| Formula | Symmetry | System | Method | Remark | Result |
|---|---|---|---|---|---|
| Cd3Hg4Te7 | Cm | Ag substituting for Hg (site 2 of 4), 1 in 8 | DFT (r2SCAN) | - | lattice parameter a 33.17 Å; lattice parameter b 4.639 Å; length of lattice vector c 6.495 Å; mean distance between the dopant and its 4 nearest neighbours 2.763 Å; lattice volume change on a per-atom basis -1.089 % |
| Ir2BiSbSe2 | P21, #4 | - | DFT (r2SCAN) | - | mean atomic volume 20.7 A^3/atom |
| Y4IrTe3 | Cmmm | La substituting for Y (next to 2 Ir and 4 Te), 1 in 16 | DFT (r2SCAN) | - | lattice parameter a 8.849 Å; lattice parameter b 12.39 Å; length of lattice vector c 4.219 Å; mean distance between the dopant and its 6 nearest neighbours 3.125 Å; lattice volume change on a per-atom basis 0.789 % |
| Sn2Ge2Si3 | P1 | P substituting for Si (site 5 of 6), 1 in 12 | rev-vdW-DF2 | doubtful: it includes the strain energy of another functional's geometry | substitution energy E_sub 0.10 eV |